DFT results

When ordered Hf0.5Zr0.5O2 (#14) is calculated with PBE0@PBE, the calculated electronic band gap is 6.40 eV.